First-principles data

Cs3PtO4 (100) [I4/mmm], 6.7 Å thick film by MACE-MPA-0 (machine-learned potential) -> surface formation energy 0.33 J m⁻²